Simulation summary

a-SiO2 slab with 4.1 surface OH per nm², dicarbonyl(methylcyclopentadienyl)(nitrosyl)molybdenum adsorbed on a full inhibitor layer of acetic acid (bound by AcOH + OH* → C2H3O2* + H2O; 3.4 per nm²), cell footprint 1.45 nm² / r²SCAN+rVV10 (remark: not checked against measurements; one patch of a glass that a learned potential made; the slab has a lower form) / molecular adsorption energy (negative if bound): -0.73 eV
clean W(110) surface, bis(cyclopentadienyl)dimethylhafnium adsorbed on a full inhibitor layer of butanethiol (bound by BuSH → C4H9S* + ½ H2; 6.1 per nm²), less one molecule per cell,, cell footprint 1.48 nm² / r²SCAN+rVV10 (remark: not checked against measurements; the reference layer relaxed to a lower form) / molecular adsorption energy (negative if bound): -0.58 eV
TiN(111) with θ(O) = 1 at the next N sites and θ(H) = 1/3 on top of the O, (1-ethyl-1,4-cyclohexadiene)(ethylbenzene)ruthenium adsorbed, cell footprint 0.93 nm² / RPBE//r²SCAN+rVV10 (remark: not checked against measurements; crowded by its periodic images) / molecular adsorption energy (negative if bound): 0.50 eV
a-HfO2 slab with 6.7 surface OH per nm², tetrakis(dimethylamido)hafnium adsorbed on a full inhibitor layer of pinacolborane (bound by HBpin + H* → BC6H12O2* + H2; 3.3 per nm²), less one molecule per cell,, cell footprint 1.19 nm² / r²SCAN+rVV10 (remark: not checked against measurements; one patch of a glass that a learned potential made) / molecular adsorption energy (negative if bound): -0.92 eV